Q: What does DFT (r2SCAN) give for a regular As-As bond with added NH near the interface of Al2O3 on As-terminated GaAs(001) (1.0 Å into the GaAs from interface 1, the upper As-terminated (001) face of GaAs against Al2O3) (remark: one site in one model; shallow levels aren't counted; a lower structure may be missing; the passivant doesn't stay bonded at the defect; includes a wider rearrangement of the stack)?
A: The lowest-energy charge state with the Fermi level at the GaAs valence band edge is -1 e and the lowest-energy charge state with the Fermi level at the GaAs CBM is -2 e.

Q: What does hybrid DFT (HSE06) give for Ga on As's site near the interface of HfO2 on GaAs(110) (3.1 Å into the GaAs from interface 1, the upper (110) face of GaAs against HfO2, at a site bonded to 4 Ga) (remark: one site in one model; shallow levels aren't counted; includes a wider rearrangement of the stack)?
A: The lowest-energy charge state with the Fermi level at the GaAs valence band edge is 2 e and the lowest-energy charge state with the Fermi level at the GaAs CBM is -2 e.